## cupric oxide (P4_2/mmc), uniaxial [001] strain of +2.4%
PET-MAD-S 1.6 (machine-learned potential) results
strain energy: 5.093 meV/atom
uniaxial stress (tension positive): 6.467 GPa

## NaFeS3 (R-3), +2% equibiaxial strain in (0001)
PBEsol results
strain energy: 6.037 meV/atom
half-trace of the in-plane stress tensor (compression negative): 2.558 GPa